DFT results

Compound  System  Theory  Remark  Hf 4f7/2 chemical shift referenced to the substrate's own Hf 4f7/2 line [eV]
clean m-HfO2(001)  surface Hf atom (bonded to 5 O, and to F of the adsorbate; 0.9 Å below the adsorbate-free surface's top heavy atom; Hf-O 1.92 to 2.41 Å, Hf-adsorbate F 2.08 Å) beside reacted hexafluorobutadiene (split into C4F4 (on Hf and O) and 2 × F (on Hf)), surface coverage 0.95 nm⁻²  HSE06 ΔSCF on r2SCAN+rVV10 geometries  its lab check passed, but had no case like this; the surface is metastable, as it has a lower form; other products may be lower; less sure for a transition metal in a compound  0.35